GeGa2S4 (space group I-4m2, no. 119) | optB88-vdW (remark: doubtful: it includes the strain energy of another functional's geometry) | energy of formation -0.5 eV/atom
Ni9Nb4Ti2 (space group Cm, no. 8) | DFT (PBEsol) | energy of formation -0.2 eV/atom
TaNiAgAl (space group F-43m) | DFT-LDA | energy of formation 0.0 eV/atom
Ga2Ir2La (space group I4/mmm, no. 139) | optB86b-vdW (remark: doubtful: it includes the strain energy of another functional's geometry) | energy of formation -0.7 eV/atom
PbSrH6 (space group R-3, no. 148) | RPA@r2SCAN | energy of formation 0.2 eV/atom
Zr4N4BrClI2 (space group Aem2, no. 39) | SOGGA (remark: doubtful: it includes the strain energy of another functional's geometry) | energy of formation -1.7 eV/atom
PbCd3Te4 (space group Pm-3m, no. 221) | PET-MAD-S 1.6 (machine-learned potential) | energy of formation -0.4 eV/atom
CaRh3Ge2 (space group P6/mmm) | OFR2 | energy of formation -0.7 eV/atom
PdAuAgSn2 (space group P3m1) | r2SCAN meta-GGA | energy of formation -0.1 eV/atom
MoTiBa2O6 (space group Fm-3m, no. 225) | DFT (PBEsol) | energy of formation -2.9 eV/atom
FeMg7O8 (space group P4/mmm, no. 123) | r2SCAN meta-GGA | energy of formation -2.8 eV/atom
Ga3La (space group I4/mmm, no. 139) | r2SCAN+SOC (remark: doubtful: it includes the strain energy of another functional's geometry) | energy of formation -0.5 eV/atom